hafnium titanate (HfTiO4) (space group C2/m, #12), (001) facet, d_slab = 19.5 Å; optB88-vdW; ionization energy: 8.36 eV
InSc5Y2N8 (space group Cmmm, #65); PET-OMat-S (machine-learned potential); shear modulus (Hill average): 120.9 GPa; Young's modulus (Hill average): 295.1 GPa; Poisson's ratio (Hill average): 0.220
Ti5VN6 (space group C2/m); PET-OMat-S (machine-learned potential) (remark: without LO-TO splitting); top optical phonon: 602 cm-1
InAl4GaN6 (space group P1); GGA-PBEsol; density: 4.591 g/cm³; mean distance to the nearest neighbour: 1.914 Å; lattice constant a: 5.528 Å; lattice constant b: 5.530 Å; lattice constant c: 6.047 Å; mean distance from Ga to its 4 nearest neighbours: 1.970 Å
Li2RhPtGa4 (space group R-3m), (10-10) surface, 5.0 Å film; r²SCAN; surface energy: 1.02 J/m2
MgCdSSe (space group P3m1, #156), silver-for-cadmium substitution (Ag_Cd), site fraction 1/9; HSE (remark: doubtful); net spin moment of the cell: 1 μB; largest spin moment on one atom: 0.168 μB
AlCo4Ti (space group F-43m, #216), neutral missing aluminum atom (v_Al), 24-atom host supercell; GGA-PBEsol; density of states within about 0.4 eV of the Fermi level: 1.272 states/eV per atom; spin polarisation near the Fermi level: -33.62 %; net spin moment of the cell: 9.194 μB; largest spin moment on one atom: 0.717 μB
ruthenium diselenide (RuSe2) (space group Pnnm, #58), (100) facet, d_slab = 7.4 Å; MACE-MPA-0 (machine-learned potential); surface energy: 1.37 J/m2
Ga3Lu, (111)-cut slab, ~10 Å thick, outermost Ga replaced by In; GGA-PBE; work function: 4.06 eV
CdMgPI (space group P3m1, #156), sulfur-for-phosphorus substitution (S_P), (0001) biaxial strain ε∥ = -1% (ordered-cell indexing), 1 of 9 sublattice sites; LDA (remark: doubtful: it includes the strain energy of another functional's geometry); substitution energy: -0.56 eV
SnTiSe(11-20) surface (space group P3m1, #156), d_slab = 6.7 Å; r²SCAN; surface energy: 0.51 J/m2
AlGa2In2P5 (space group Cm, #8); PET-OMAD-S (machine-learned potential); shear modulus (Hill average): 36.68 GPa; Young's modulus (Hill average): 94.29 GPa
Sn2Cu12SiGe (space group Fmm2, #42); AM05; energy of formation: -0.05 eV/atom
Sn6Ge3PbSi2 (space group C2, #5); GFN1-xTB (tight binding); shear modulus (Hill average): 19.12 GPa; Young's modulus (Hill average): 51.13 GPa; highest zone-centre vibration of the computed cell: 340.4 cm⁻¹
Zn3SSeTe (space group P3m1, #156), iodine-for-selenium substitution (I_Se) (site 1 of 2), site fraction 1/6; r²SCAN; theoretical widest gap near the Fermi level: 0.979 eV; theoretical gap between filled and empty levels: 0.000 eV
ZrHf3O8 (space group I-42m, #121), neutral hafnium interstitial (Hf_i), relative to the pure elements, supercell of 24 atoms; SCAN (remark: doubtful: it includes the strain energy of another functional's geometry); defect formation energy: 4.05 eV
Na3SI (space group Pm-3m); GGA-PBE; shear modulus (Hill average): 11.35 GPa; Young's modulus (Hill average): 28.34 GPa; elastic constant C11: 43.26 GPa; elastic constant C12: 6.61 GPa; elastic constant C44: 8.15 GPa
TiSiC2 (space group P3m1, #156); r²SCAN; lattice constant a: 3.190 Å; lattice constant c: 10.62 Å
TiZrSi2(100) surface (space group Pmn21, #31), d_slab = 7.4 Å; PET-OMat-S (machine-learned potential); surface energy: 1.81 J/m2
AlBN2(11-20) surface (space group R3m, #160), d_slab = 5.7 Å; GGA-PBE; theoretical smallest direct gap: 2.783 eV
WSiC2 (space group P63mc), Al substituting for Si, 1 in 8; r²SCAN; substitution energy: -0.06 eV
CdMg5 (space group C2/m, #12); GGA-PBE; lattice constant a: 5.484 Å; lattice constant b: 9.509 Å; lattice constant c: 10.26 Å
WNbSe3Te (space group P3m1), neutral Te-on-Nb antisite, 24-atom cell, from the pure elements; PET-OMat-S (machine-learned potential) (remark: doubtful: it includes the strain energy of another functional's geometry); defect formation energy: 4.37 eV
CoKO2 (space group Cmme, #67), calcium-for-potassium substitution (Ca_K), site fraction 1/8; GGA-PBEsol; lattice constant a: 5.288 Å; lattice constant b: 5.287 Å; lattice constant c: 7.729 Å; mean distance from the doped site to its 5 nearest neighbours: 2.379 Å; change in volume per atom: -2.637 %
Sc2Ta2Al3 (space group Cmmm), neutral Ta-on-Sc antisite, 28-atom cell; GGA-PBE; density of states within about 0.4 eV of the Fermi level: 0.554 states/eV per atom
Al2Ga3InP2As4 (space group Pm, #6); GGA-PBEsol; energy of formation: -0.36 eV/atom
FeCrBr6 (space group R3, #146), atomically thin sheet, 2-layer slab; rev-vdW-DF2 (remark: not the ground state; doubtful: the gap is so narrow that the bands may be crossed or inverted); theoretical band gap: 0.12 eV
Al2PAs (space group P-4m2, #115), neutral aluminum-on-phosphorus antisite defect (Al_P), relative to the pure elements, supercell of 32 atoms; PET-OMAD-S (machine-learned potential); defect formation energy: 4.01 eV
NbWS4, sheet; LDA; density of states within about 0.4 eV of the Fermi level: 0.441 states/eV per atom
3R-MoSSe (space group R3m, #160), atomically thin sheet, 4-layer slab; optB86b-vdW (remark: doubtful); work function: 5.89 eV
SnGe2 (space group P-3m1), (10-11) surface, 3.5 Å film, hydrogen-capped; GGA-PBE (remark: doubtful); density of states within about 0.2 eV of the Fermi level: 0.027 states/eV per atom
Al3In2Sb5 (space group R3m, #160), silicon-for-indium substitution (Si_In) (site 1 of 2), 7.14% Si doping; GGA-PBEsol; lattice constant a: 4.444 Å; lattice constant c: 54.64 Å; mean distance from the doped site to its 4 nearest neighbours: 2.617 Å; change in volume per atom: -0.332 %